First-principles data

When Sr2PdAu4Ge3 in #115 is calculated with DFT-r2SCAN, the unscreened Drude ħω_p is 4.48 eV, the lowest of the three principal unscreened plasma energies is 3.19 eV, the lowest bulk plasmon energy is 12.53 eV, the localised surface plasmon Q factor (−ε1/ε2) for 633 nm light is 0.05, the percentage of solar radiation absorbed by an opaque slab is 40 % and the luminous transmittance of a 10 nm thick film is 27 %.
We ran DFT-r2SCAN on Sc7Pd2TeSe in Imm2 and found that its mean Bader effective charge QB of Sc is 1.31 e, its mean Bader effective charge QB of Pd is -2.91 e, its mean Bader effective charge QB of Te is -1.63 e and its mean Bader effective charge QB of Se is -1.72 e.
When AgGaTe2 in #115 is calculated with r²SCAN+rVV10, the average volume of silver atoms by Bader partitioning is 24.8 Å3, the average volume of gallium atoms by Bader partitioning is 18.5 Å3 and the average volume of tellurium atoms by Bader partitioning is 38.7 Å3.
When Cu3AuS2 in #166 is calculated with DFT-r2SCAN, the electron density-of-states effective mass is 0.48 mₑ, the conduction-band effective DOS at 300 K is 8.3e+18 cm^-3, the ΔE to next CB is 0.00 eV, the hole effective mass is 1.6 mₑ, the m*_DOS,h is 3.2 mₑ and the effective DOS Nv (T = 300 K) is 1.4e+20 cm^-3.
When Mn2TaO5 in Cmcm is calculated with r²SCAN+U, the DOS(EF) is 0.31 per eV per atom.
When Co3Ir in #221 is calculated with r²SCAN + spin-orbit coupling, the orbital magnetic moment of cobalt with spins along the a axis is 0.082 μB and the orbital magnetic moment of iridium with spins along the a axis is 0.110 μB.
We ran DFT-r2SCAN on Ca4SbAsO in #107 and found that its r2SCAN gap without SOC is 1.50 eV.
We ran DFT-r2SCAN on Mg2FeNi5B2 in #127 and found that its boron electric field gradient (Vzz) is -0.43 ×10²¹ V/m², its boron electric field gradient (EFG) asymmetry parameter is 0.54, its magnitude of CQ(B) is 0.427 MHz and its maximum boron nuclear quadrupole resonance (NQR) frequency is 0.223 MHz.